{"compound": "theta-aluminium oxide", "space_group": "C2/m, monoclinic", "system": "oxygen monovacancy complexed with a silicon-for-aluminum substitution, charge 0, spin 1/2, on the Al site with 4 O at a mean 1.77 Å and the O site with 3 Al at a mean 1.79 Å, about C1 symmetry, nucleus: O with 1 Si at 1.70 Å and 2 Al at 1.88 to 1.94 Å, 4.27 Å from the atom with the most spin", "method": "HSE06", "principal ¹⁷O hyperfine value (smallest in size) [MHz]": -40.1, "principal ¹⁷O hyperfine value (middle in size) [MHz]": -41.5, "principal ¹⁷O hyperfine value (largest in size) [MHz]": -55.2, "core-polarization part of the isotropic ¹⁷O hyperfine coupling [MHz]": 2.48}
{"compound": "amorphous multicomponent oxide with In, Ga and Zn cations in a mole ratio of 1:3:6", "system": "O atom (bonded to 1 Ga and 2 Zn; 3.50 Å from the defect) at an O vacancy (charge +2; the missing O was bonded to 1 Ga and 3 Zn; nearest metals Zn at 2.0 Å, Zn at 2.5 Å, Zn at 2.8 Å, Zn at 2.8 Å and Ga at 3.0 Å)", "method": "HSE06 on r²SCAN geometries", "remark": "such values missed their lab check; a learned potential made the glass; includes a lasting rearrangement of the glass", "quadrupole coupling C_Q of ¹⁷O [MHz]": 5.97}
{"compound": "zinc-blende GaP", "space_group": "F-43m", "system": "Ga on P's site, charge 0, spin 1, about C3v symmetry, nucleus: P with 4 Ga at 2.36 Å, 7.72 Å from the atom with the most spin, mean of 6 alike", "method": "DD-PBE0 on HSE06 geometries", "remark": "the ground state is unsure", "net spin on the atom (in its Voronoi cell) [electrons]": 0.019}
{"compound": "the reaction SiH2I2* → SiHI2* + H* on Si-terminated tetragonal MoSi2(112) precovered with 8.1 Cl per nm²", "system": "1.24 nm² cell", "method": "r²SCAN+rVV10//rev-vdW-DF2", "remark": "the same calculation in rev-vdW-DF2 missed its lab check on clean surfaces' barriers; the layer has a lower arrangement that the search missed; the surface itself rearranges; the layer rearranges into a higher form than its reference, and a lower one may exist; may include a further rebuilding of the surface", "energy of the transition state relative to the gas-phase reactant [eV]": 1.90}
{"compound": "beta-Si3N4", "space_group": "P63/m", "system": "B on Si's site next to Ti on Si's site, charge 0, spin 1/2, about Cs symmetry, nucleus: N with 1 B at 1.57 Å and 2 Si at 1.73 Å, 2.55 Å from the atom with the most spin, mean of 2 alike", "method": "HSE06", "net p spin on the atom (in its PAW sphere) [electrons]": 0.026}
{"compound": "otherwise H-passivated (110) surface of Si", "system": "band of the bend of SiH bonded to three Si (8 modes per cell) at the reacting site after the step SnCl4(g) → SnCl3* + Cl* (at two bonded surface atoms (bare Si and bare Si)), 1.3 nm² supercell", "method": "PBEsol", "remark": "the product may have lower forms", "harmonic wavenumber (intensity-weighted mean) [cm-1]": 587}
{"compound": "wurtzite aluminium nitride", "system": "nitrogen monovacancy complexed with a hafnium-for-aluminum substitution, charge 0, spin 1, about Cs symmetry, nucleus: N with 4 Al at 1.87 to 1.92 Å, 3.63 Å from the atom with the most spin, mean of 2 alike", "method": "DD-PBE0 on HSE06 geometries", "isotropic ¹⁴N hyperfine coupling a [MHz]": 9.23, "axial ¹⁴N hyperfine coupling b (A∥ = a + 2b) [MHz]": 1.23, "quadrupole coupling eQVzz/h of ¹⁴N [MHz]": -0.14, "net spin on the atom (in its Voronoi cell) [electrons]": 0.053}
{"compound": "wurtzite GaN", "space_group": "P63mc", "system": "Au on Ga's site, charge +1, spin 3/2, about C3v symmetry, nucleus: N with 4 Ga at 1.94 to 1.95 Å, 4.92 Å from the atom with the most spin, mean of 3 alike", "method": "DD-PBE0 on HSE06 geometries", "isotropic ¹⁴N hyperfine coupling a [MHz]": 0.83, "axial ¹⁴N hyperfine coupling b (A∥ = a + 2b) [MHz]": 0.49, "quadrupole coupling eQVzz/h of ¹⁴N [MHz]": 0.17, "net spin on the atom (in its Voronoi cell) [electrons]": 0.025}
{"compound": "adsorbate-free Mo(110)", "system": "band of the S-C stretch of CH2 bonded to C and S (one mode per cell) at the reacting site after the step EtSH → SEt* + H* (EtSH dissociates at a bond to H), 1.1 nm² supercell", "method": "r²SCAN+rVV10", "remark": "not checked against measurements; the product may have lower forms", "infrared intensity (per cell, field normal to the surface) [km/mol]": 0.4}
{"compound": "gaseous Ti(SiMe3)(OMe)3⁺", "system": "doublet, rearranged, cation of: trimethoxo(trimethylsilyl)titanium", "method": "ωB97X-D3(BJ)", "Hirshfeld charge on the Ti atom [e]": 0.60, "Hirshfeld spin population on the Ti atom": 0.93}
{"compound": "the gas-phase insertion TiF4 + SiHCl → Ti(SiHClF)F3", "method": "ωB97X-D3(BJ)", "reaction entropy at 298 K and 1 bar [J/(mol K)]": -135.7, "zero-point contribution to the reaction enthalpy [kJ/mol]": 9.8}
{"compound": "Ge(001)-2x1:H", "system": "neutral Se atom on Ge's site, surface cell area 1.28 nm²", "method": "RPBE//r²SCAN+rVV10", "remark": "r2SCAN+rVV10 missed its lab check", "segregation energy from the ninth atomic layer to the second atomic layer (negative if favourable) [eV]": -0.28, "segregation energy from the ninth atomic layer to the third atomic layer (between the dimer rows) (negative if favourable) [eV]": -0.14, "segregation energy from the ninth atomic layer to the fourth atomic layer (between the dimer rows) (negative if favourable) [eV]": -0.14, "segregation energy from the ninth atomic layer to the fourth atomic layer (under a dimer row) (negative if favourable) [eV]": 0.15, "segregation energy from the ninth atomic layer to the sixth atomic layer (negative if favourable) [eV]": 0.01, "segregation energy from the ninth atomic layer to the top atomic layer, with that site's H gone to the gas as ½ H2 (negative if favourable) [eV]": -1.29}
{"compound": "monoclinic hafnium dioxide", "space_group": "P21/c, monoclinic", "system": "niobium-for-hafnium substitution complexed with a carbon-for-oxygen substitution, charge -2, spin 1/2, on the O site with 4 Hf at a mean 2.20 Å, about C1 symmetry, nucleus: Hf with 6 O at 2.06 to 2.27 Å and 1 C at 2.20 Å, 3.43 Å from the atom with the most spin", "method": "DD-PBE0 on HSE06 geometries", "remark": "hardly checked against measurements for such a metal; the isotropic part lacks core polarization", "isotropic ¹⁷⁷Hf hyperfine coupling a [MHz]": 14.8, "axial ¹⁷⁷Hf hyperfine coupling b (A∥ = a + 2b) [MHz]": -0.59}
{"compound": "amorphous Ga-Zn-O with Ga:Zn = 5:1", "system": "O atom (bonded to 3 Ga at 1.86 to 1.94 Å), no defects, quench #5", "method": "r²SCAN with semicore states", "remark": "such values missed their lab check; a learned potential made the glass", "quadrupole coupling C_Q of ¹⁷O [MHz]": 5.25}
{"compound": "surface reaction SiHCl3_ad → SiCl3_ad + H_ad on Si-terminated Mo3Si(110) in the presence of 14.8 coadsorbed F per nm²", "system": "1.35 nm² surface supercell", "method": "harmonic transition-state theory on optB88-vdW//rev-vdW-DF2", "remark": "the same calculation in rev-vdW-DF2 missed its lab check on clean surfaces' barriers; the surface itself rearranges; the layer rearranges into a higher form than its reference, and a lower one may exist; the layer rearranges into a lower form than its reference; the layer has a lower arrangement that the search missed; counts from the reactant's rearranged layer; the top may be too high, as its layer is in a higher form than the reactant's; may include a further rebuilding of the surface; the barrier may be too low, as DFT didn't follow the whole path", "log10 of the backward rate constant in s⁻¹ (300 °C, per site at unit coverages)": -0.2}
{"compound": "single Pd atom adsorbed at a close-packed step of Nb(110)", "method": "transition-state theory on PBEsol", "remark": "the same calculation in r2SCAN+rVV10 missed its lab check on barriers", "rate per path of hopping along the step's foot (25 °C) [s⁻¹]": 36000, "rate per path of hopping along the step's foot (100 °C) [s⁻¹]": 1.3e+06, "rate per path of hopping along the step's foot (250 °C) [s⁻¹]": 7.9e+07, "rate per path of hopping along the step's foot (400 °C) [s⁻¹]": 7.6e+08}
{"compound": "molybdenum mononitride", "space_group": "Pnma, orthorhombic", "system": "solute Ir atoms, chemical potentials bounded by the elemental phases or spontaneous vacancy formation, competing compounds not considered", "method": "PBEsol on r²SCAN geometries", "remark": "the same calculation in r2SCAN missed its lab check; the perfect host can distort, which makes this less sure; this route is in doubt", "equilibrium activation energy of diffusion by Mo vacancies, from its most stable site (Mo-rich) [eV]": 3.73, "equilibrium activation energy of diffusion by Mo vacancies, from its most stable site (N-rich) [eV]": 2.66}
{"compound": "aniline adsorbed on diamond(111), with one H on each top C atom", "system": "1.14 intact molecules per nm²", "method": "HSE06-D3//r²SCAN+rVV10", "remark": "not checked against measurements", "adsorption energy (negative if bound) [eV]": -0.55}
{"compound": "N on O's site with added H near the interface of amorphous Al2O3 on amorphous InGaZn4O7", "system": "6.4 Å into the amorphous InGaZn4O7 from interface 1", "method": "HSE06", "remark": "one site in one model; shallow levels aren't counted; includes a wider rearrangement of the stack; a more oxidized form may be more stable", "stable charge with the Fermi level at the VBM of amorphous InGaZn4O7 [e]": 6}
{"compound": "bixbyite indium sesquioxide", "space_group": "Ia-3, cubic", "system": "chromium-for-indium substitution, 1×10²⁰ cm⁻³ of neutral defects at In(C2) sites, each with 3 unpaired electrons", "method": "PBEsol (partly with r²SCAN force constants) + T-matrix and Boltzmann transport", "remark": "the same calculation in r2SCAN missed its lab check; leaves out scattering by the defect's spin or reorientation; sensitive to a small gap between the defect's levels", "mean phonon-defect scattering rate (0.5 THz) [ns⁻¹]": 0.0087, "mean phonon-defect scattering rate (1 THz) [ns⁻¹]": 0.14, "mean phonon-defect scattering rate (1.5 THz) [ns⁻¹]": 0.74, "mean phonon-defect scattering rate (2 THz) [ns⁻¹]": 2.7, "mean phonon-defect scattering rate (3 THz) [ns⁻¹]": 17, "mean phonon-defect scattering rate (4 THz) [ns⁻¹]": 38}
{"compound": "CuAu-ordered Ga0.5Al0.5As", "space_group": "P-4m2, tetragonal", "system": "iodine-for-arsenic substitution, alloy with ordered site occupancies", "method": "r2SCAN", "distance from the I atom to its nearest neighbour, Al (charge 0) [Å]": 2.73, "displacement of the I atom from the lattice site (charge 0) [Å]": 0.09}
{"compound": "hydrogenated amorphous silicon, with 10% H (modelled as H12Si108)", "system": "reaction Si-Si + HBr → Si-Br + H-Si of one molecule with one Si-Si bond, at one 2.43 Å bond picked for a low product, with the attacked Si bonded to 4 Si, and the leaving Si to 4 Si at angles of 62°, 91° and 119° to the bond", "method": "r²SCAN+rVV10", "remark": "this method missed its lab check on reaction energies; a learned potential made the glass; some cells of the glass have a lower form; the molecule falls apart with no barrier", "reaction energy (from the free gas and the empty glass, negative if favourable) [eV]": -1.60}
{"compound": "amorphous In-Ga-Zn oxide (In:Ga:Zn = 3:2:1)", "system": "O atom (bonded to 2 In and 2 Ga; 2.78 Å from the defect) at an O vacancy holding two H (charge 0; as two H on metals; the missing O was bonded to 2 In and 1 Ga; nearest metals Ga at 2.0 Å, In at 2.0 Å, In at 2.2 Å, Ga at 3.2 Å and Ga at 3.4 Å)", "method": "r2SCAN", "remark": "such values missed their lab check; a learned potential made the glass", "quadrupole coupling C_Q of ¹⁷O [MHz]": -1.45, "field-gradient asymmetry η": 0.55}
{"compound": "Ni diffusion along the Σ3 (112)[1-10] symmetric tilt grain boundary in fcc Al", "method": "RPBE", "remark": "the same calculation in r2SCAN missed its lab check", "activation energy including any defect formation (along [1-10]) [eV]": 0.71}
{"compound": "NiAl", "space_group": "Pm-3m", "system": "Ca on Ni's site", "method": "RPBE on r²SCAN geometries", "remark": "not checked against measurements; may not be converged with the cell's size", "solution energy (against bulk Ca and bulk Ni) [eV]": 3.87}
{"compound": "trinickel aluminide", "space_group": "Pm-3m, cubic", "system": "L1₂ structure, shear on (111) along [1-10], all other stresses relaxed", "method": "PBEsol", "magnetic moment (per 4-atom cell, at 0% shear strain) [μB]": 0.72, "magnetic moment (per 4-atom cell, at 1.4% shear strain) [μB]": 0.72, "magnetic moment (per 4-atom cell, at 3.5% shear strain) [μB]": 0.70, "magnetic moment (per 4-atom cell, at 7% shear strain) [μB]": 0.63, "magnetic moment (per 4-atom cell, at 10.5% shear strain) [μB]": 0.46, "magnetic moment (per 4-atom cell, at 14% shear strain) [μB]": 0.00}
{"compound": "an extra Ag atom in amorphous SiOCN with 11% H", "system": "charge 0, mean over cells' lowest sites", "method": "r2SCAN", "remark": "this method missed its lab check; the glass is a bond-switching model", "distance from Ag to its nearest atom [Å]": 2.47}
{"compound": "clean Ge(100)-p(2×2) surface with asymmetric dimers", "system": "O atom (bonded to H and C) of intact adsorbed EtCOOH, coverage = 0.78/nm2", "method": "HSE06 ΔSCF on r²SCAN+rVV10 geometries", "remark": "not checked against measurements; less sure, as electrons probably drifted into a level that the hole pulls down", "core-level O 1s binding-energy shift (relative to O bonded to H and C in gaseous EtCOOH) [eV]": -1.24}
{"compound": "carborundum", "space_group": "P63mc, hexagonal", "system": "Li interstitial at the Si-core 90° basal Shockley partial dislocation, 4H polytype, Burgers vector 1/3⟨1-100⟩, line along ⟨11-20⟩, glide plane (0001), core structure: glide set, with the double-period reconstruction, one defect per 12.3 Å of line", "method": "r2SCAN", "remark": "this method missed its lab check in Si", "binding energy to the dislocation (positive if they attract, Fermi level 0.48 eV above the valence band) [eV]": 0.55, "binding energy to the dislocation (positive if they attract, Fermi level 2.4 eV above the valence band) [eV]": 0.55}
{"compound": "amorphous multicomponent oxide with In, Ga and Zn cations in a mole ratio of 2:3:1", "system": "O atom (neighbours Ga at 1.86 Å (which has 4 O), Ga at 1.91 Å (4 O), In at 2.10 Å (5 O); 1.48 Å from the defect) at an O vacancy (charge +2; the missing O was bonded to 1 In and 2 Ga; nearest metals Ga at 1.9 Å, In at 2.0 Å, Ga at 2.2 Å, In at 2.9 Å and Ga at 3.6 Å)", "method": "HSE06 on r²SCAN geometries", "remark": "such values missed their lab check; a learned potential made the glass; includes a lasting rearrangement of the glass", "quadrupole coupling C_Q of ¹⁷O [MHz]": 4.53, "field-gradient asymmetry η": 0.43}
{"compound": "H3O⁺-assisted hydrolysis of Cd(OH)(H2O)2–TeH (a cluster mimicking CdTe) at the Cd–Te bond in water", "system": "3 more waters included explicitly, 1 mol dm⁻³ etchant, proceeds by hydrolysis", "method": "ωB97M-V/C-PCM//B3LYP-D4", "remark": "this method missed its lab check; a structure keeps a stray imaginary mode; includes the metal's uptake of water; the metal may hold too few waters", "Gibbs energy of the reactant complex relative to the separated reactants (25 °C) [kJ/mol]": -53.9, "Gibbs energy of the transition state relative to the separated reactants (Cd-O forms and Cd-Te breaks, 25 °C) [kJ/mol]": -11.6, "Gibbs energy of the product complex relative to the separated reactants (25 °C) [kJ/mol]": -19.5}
{"compound": "amorphous InGaZnO4 of low density (5.24 g/cm³)", "system": "Zn atom (bonded to 4 O and 1 H; to 4 O without the defect; 1.77 Å from the defect) at an O vacancy with one H 2.6 Å away (charge -1; as H on metal; the missing O was bonded to 2 In and 2 Zn; the metals nearest to the vacant site are In at 1.6 Å, In at 2.0 Å, Zn at 2.2 Å, Zn at 2.3 Å and Ga at 3.4 Å)", "method": "LAK on r²SCAN geometries", "remark": "such values missed their lab check; a learned potential made the glass; metals trap two of the electrons, and in HSE06 such forms are almost never as stable as charge +1", "quadrupole coupling C_Q of ⁶⁷Zn [MHz]": 31.6}